baddeleyite-type HfO2, substitutional F on the O site neighboring substitutional C on the O site (F_{O}–C_{O}), charge 0, spin 1/2, on the O site with 4 Hf at a mean 2.20 Å and the O site with 3 Hf at a mean 2.08 Å, about C1 symmetry, nucleus: Hf with 5 O at 2.02 to 2.27 Å, 1 C at 2.19 Å and 1 F at 2.34 Å, 2.19 Å from the atom with the most spin by DD-PBE0 on HSE06 geometries (remark: this charge is never the stable one) -> integrated spin magnetization in the atom's Voronoi volume 0.028 electrons
low-density a-InGaZnO4 model with ρ = 5.24 g·cm⁻³, O atom (bonded to 1 In and 2 Zn; to 2 In and 2 Zn without the defect; 1.67 Å from the defect) at interstitial H (charge -1; as a hydroxyl; nearest metals Ga at 2.5 Å, Zn at 2.5 Å, In at 2.7 Å, Zn at 3.0 Å and In at 3.1 Å) by LAK on r²SCAN geometries (remark: such values missed their lab check; a learned potential made the glass; it may ionize in a larger cell; metals trap two of the electrons, and in HSE06 such forms are almost never as stable as charge +1; includes a lasting rearrangement of the glass) -> ¹⁷O C_Q 2.30 MHz
near-interface Si dangling bond with three Si neighbours in HfO2/SiO2/Si(001), 0.6 Å into the Si from interface 4, the lower (001) face of Si against SiO2, total charge 0, reaction: Si• + HF → Si-F + H by r2SCAN (remark: one path at one site in one model; the released atom ends up bonded, not free; the reactants have a lower arrangement; not checked against measurements) -> initial-state energy relative to the isolated neutral dangling bond and gas-phase HF -0.22 eV
amorphous Ga2O3, Ga atom (bonded to 5 O; to 4 O without the defect; 3.97 Å from the defect) at an O vacancy (charge 0; the missing O was bonded to 3 Ga; nearest metals Ga at 1.4 Å, Ga at 1.5 Å, Ga at 2.3 Å, Ga at 3.2 Å and Ga at 3.6 Å) by LAK on r²SCAN geometries (remark: such values missed their lab check; a learned potential made the glass) -> ⁷¹Ga quadrupole coupling C_Q (eQV_zz/h) -20.5 MHz
single Ir atom on freestanding 1T-HfSe2 monolayer with one Se vacancy in the top Se layer by HSE06+rVV10 on r²SCAN+rVV10 geometries (remark: not checked against measurements; may not be converged; leaving the opening costs more) -> Ea for penetration of the sheet from above, from the landing site 1.34 eV, Eb(bottom→top) through the sheet, referenced to the landing site 1.07 eV
gas-phase dissociation Mg(vinyl)Cl → MgCl + C2H3 by r²SCAN-D4//ωB97X-D3(BJ) (remark: not checked against measurements) -> ΔE_diss(0 K) 2.74 eV
beta1-PdZn by r²SCAN+rVV10//rev-vdW-DF2 (remark: not checked against measurements; counts from a falsely ferromagnetic state of an element) -> ΔGf(200 °C), harmonic approximation -0.582 eV per atom, ΔGf(300 °C), harmonic approximation -0.579 eV per atom, ΔGf(400 °C), harmonic approximation -0.576 eV per atom
the gas-phase dissociative ionization e⁻ + CrO2I2 → CrO2I + I⁺ + 2 e⁻ by ωB97M-V//ωB97X-D3(BJ) (remark: not checked against measurements; unsure, as CCSD(T) disagrees; the double hybrid and the other functionals disagree; includes a large, rough spin-orbit shift) -> 0 K thermochemical limit for the reaction 11.80 eV
aqueous cleavage of the Si-Si bond of SiF-Si under the dimer of a nine-atom cage cut from Si(100) and capped with H (a cluster model of silicon) by F⁻, 3 extra explicit H2O, [etchant] = 1 M, associative pathway by LC-ωPBE-D3(BJ)/SMD//B3LYP-D4 (remark: this method missed its lab check; rough, as its top isn't a saddle) -> effective activation Gibbs energy at 25 °C (maximum rise above the lowest preceding minimum, reactants included) 95.9 kJ/mol, decadic logarithm of the Eyring–Polanyi rate per bond in s⁻¹ at 25 °C with etchant at 1 mol dm⁻³ -4.0
adsorbate-free Mo(110) against non-crystalline Si3N4 with 4.3 NH2 and 4.3 NH per square nanometre, initial uptake of bis(tert-butylimido)bis(dimethylamido)molybdenum after the inhibitor (dimethylamino)trimethylsilane (100 Pa; a layer with a one-molecule gap in each cell wherever it stays), P_prec = 10 Pa by transition-state theory on optB88-vdW//r²SCAN+rVV10 (no better than guessing on published processes) (remark: r2SCAN+rVV10 missed its lab check on sticking probabilities; first steps on ideal surfaces, not a film's selectivity; one patch of a glass that a learned potential made; the slab has a lower form; this approach missed its lab check on selectivity; uptake on Mo(110) may be too high) -> log10[uptake rate on Mo(110) / uptake rate on Si3N4] at 150 °C 2.8, log10[uptake rate on Mo(110) / uptake rate on Si3N4] at 250 °C 4.0, log10[uptake rate on Mo(110) / uptake rate on Si3N4] at 350 °C 4.8
intermediate of the gas-phase oxidative addition MoCp(CO)(NO) + CH4 → MoH(CH3)Cp(CO)(NO), singlet, both breaking and forming bonds present by PBE0-D3(BJ)//ωB97X-D3(BJ) (ωB97X-V for some structures) (remark: not checked against measurements) -> ΔH_298 with respect to the isolated reactants -48.9 kJ/mol
wurtzite-type AlN substituted with calcium on 18.8% of the cation sites and compensating nitrogen vacancies on 6.25% of the nitrogen sites, stress-free, Al39Ca9N45 SQS supercell, one configuration, monodomain by PBEsol (remark: not checked against measurements) -> elastic stiffness C11 256 GPa, elastic stiffness C12 121 GPa, elastic stiffness C13 93 GPa, elastic stiffness C33 198 GPa, elastic stiffness C44 82 GPa
reaction Al(hfac)Cl* → AlCl* + hfac* on Al-terminated θ-CuAl2(001), hfac: hexafluoroacetylacetonate by rev-vdW-DF2 (remark: this method missed its lab check; DFT didn't follow the whole path) -> transition-state energy relative to the adsorbed reactant 0.81 eV
Rh(CH2CHCH2)2 on Rh(111) by rev-vdW-DF2 -> q_Bader(ads) -0.08 e, adsorption-induced work function shift Δφ for a surface area of 1.01 nm² per adsorbate -1.01 eV, highest-frequency harmonic mode of the adsorbate 3099 cm⁻¹
MgO (No. 225), (210) facet, Mg atom 0.09 Å beneath the outermost atom of a relaxed 1×1 slab, Mg–O-terminated on both sides, thickness 15.9 Å, interlayer spacing 0.94 Å at the cleavage plane by r2SCAN -> outward displacement from the ideal bulk position -0.07 Å, in-plane displacement from the bulk position 0.20 Å, Bader effective charge Q 1.67 e, closest Mg-O contact 1.935 Å
gas-phase dissociative ionization e⁻ + GaCl2(NMe3) → GaCl(NMe3) + Cl⁺ + 2 e⁻ by PBE0-D3(BJ)//ωB97X-D3(BJ) (remark: not checked against measurements) -> 0 K thermochemical limit for the reaction 15.68 eV